First-principles data

## monoclinic Ba₃Pt₂Ga₄ [C2/m]
r2SCAN results
plasma frequency: 2.93 eV
rms Fermi velocity: 3.95 ×10⁵ m/s
resistivity times mean free path: 25.5 ×10⁻¹⁶ Ω m²
lowest plasma frequency: 1.80 eV
highest plasma frequency: 3.65 eV
resistivity times mean free path along best axis: 17.2 ×10⁻¹⁶ Ω m²

## orthorhombic Ti₃Rh₅ [Pbam]
r2SCAN results
plasma frequency: 3.07 eV
rms Fermi velocity: 3.21 ×10⁵ m/s
resistivity times mean free path: 18.9 ×10⁻¹⁶ Ω m²
lowest plasma frequency: 2.91 eV
highest plasma frequency: 3.29 eV
resistivity times mean free path along best axis: 16.3 ×10⁻¹⁶ Ω m²

## monoclinic La₈Rh₂IrPt [P2/m]
r2SCAN results
plasma frequency: 2.58 eV
rms Fermi velocity: 3.11 ×10⁵ m/s
resistivity times mean free path: 24.8 ×10⁻¹⁶ Ω m²
lowest plasma frequency: 2.11 eV
highest plasma frequency: 2.87 eV
resistivity times mean free path along best axis: 21.2 ×10⁻¹⁶ Ω m²

## ScNi4In [F-43m]
r2SCAN results
plasma frequency: 3.54 eV
rms Fermi velocity: 2.96 ×10⁵ m/s
resistivity times mean free path: 12.0 ×10⁻¹⁶ Ω m²